Q: What does DFT-r2SCAN give for Ti$_3$TaGa$_2$N$_2$ [#156]?
A: The net magnetization is 0.00 μB/atom.

Q: What does DFT-r2SCAN give for Li4Cr3Ti3V2O16 [Cm]?
A: The net magnetization is 0.21 μB/atom.

Q: What does r2SCAN+rVV10 give for NbNiSi [#62]?
A: The net magnetization is 0.00 μB/atom.

Q: What does r2SCAN+rVV10 give for ZnAlAsS [R3m]?
A: The net magnetization is 0.00 μB/atom.

Q: What does r2SCANh give for Sc7In24AlS48 [R3]?
A: The net magnetization is 0.00 μB/atom.

Task: estimate the DFT-r2SCAN result for Th$_2$AuGa$_3$ [#187].
Answer: net magnetization 0.00 μB/atom

Task: estimate the DFT-r2SCAN result for LaAg3S3 [R-3].
Answer: net magnetization 0.00 μB/atom

Q: What does DFT-r2SCAN give for Mg31Ru32SnP32 [Cm]?
A: The net magnetization is 0.00 μB/atom.

Task: estimate the DFT-r2SCAN result for GdGa$_6$ [#125].
Answer: net magnetization 0.00 μB/atom

Q: What does DFT-r2SCAN give for ZrFe$_3$ [#194]?
A: The net magnetization is 1.51 μB/atom.

Task: estimate the DFT-r2SCAN result for Sc$_5$Zr$_3$N$_8$ [#166].
Answer: net magnetization 0.00 μB/atom

Task: estimate the r2SCAN+rVV10 result for Li$_5$GeAs$_3$ [#15].
Answer: net magnetization 0.00 μB/atom

Q: What does DFT-HSE06 give for Zn3InGaO6 [R3m]?
A: The net magnetization is 0.00 μB/atom.

Q: What does DFT-r2SCAN give for Rb$_{24}$La$_7$WSb$_{16}$O$_{48}$ [#8] (remark: the magnetic order is undecided)?
A: The net magnetization is 0.01 μB/atom.

Q: What does DFT-HSE06 give for Zn$_4$CoFe$_4$Rh$_3$O$_{16}$ [#12]?
A: The net magnetization is 0.00 μB/atom.

Task: estimate the DFT-r2SCAN result for SrSi$_7$As$_{10}$ [#1].
Answer: net magnetization 0.00 μB/atom

Q: What does r2SCAN+rVV10 give for Ni$_4$HgSb$_{12}$ [#204]?
A: The net magnetization is 0.00 μB/atom.

Task: estimate the DFT-HSE06 result for Na$_2$MgGeO$_4$ [#7].
Answer: net magnetization 0.00 μB/atom

Q: What does r2SCAN+rVV10 give for CuIn$_8$As$_7$S$_{32}$ [#82]?
A: The net magnetization is 0.00 μB/atom.

Task: estimate the DFT-r2SCAN result for Ti$_5$Re$_4$Zn [#123].
Answer: net magnetization 0.00 μB/atom

Q: What does DFT-r2SCAN give for Y$_4$AlSe$_3$ [#221]?
A: The net magnetization is 0.00 μB/atom.

Task: estimate the DFT-r2SCAN result for SmGeO [#166] (remark: 4f moments left out).
Answer: net magnetization 0.00 μB/atom

Q: What does HSEsol give for SrMg$_3$Cd$_{12}$Te$_{16}$ [#217]?
A: The net magnetization is 0.00 μB/atom.

Q: What does HSE06+D3 give for CuPtSbS$_2$ [#36]?
A: The net magnetization is 0.00 μB/atom.

Q: What does r2SCAN+rVV10 give for Sb3Te2Se2 [C2/m]?
A: The net magnetization is 0.00 μB/atom.

Q: What does DFT-PBEsol give for MgZr$_{63}$ [#229]?
A: The net magnetization is 0.00 μB/atom.

Task: estimate the HSEsol result for BeZnGe$_2$Sb$_4$ [#121].
Answer: net magnetization 0.00 μB/atom

Q: What does r2SCAN+rVV10 give for C$_2$N$_2$ [#205]?
A: The net magnetization is 0.00 μB/atom.

Q: What does HSEsol give for InAl31Ge16Te16 [P2]?
A: The net magnetization is 0.00 μB/atom.

Q: What does r2SCAN+rVV10 give for Pb$_2$GeTeSe$_2$ [#156]?
A: The net magnetization is 0.00 μB/atom.

Task: estimate the r2SCAN+rVV10 result for SrAg [#194].
Answer: net magnetization 0.00 μB/atom

Q: What does DFT-r2SCAN give for Mg$_2$ZnWO$_6$ [#146]?
A: The net magnetization is 0.00 μB/atom.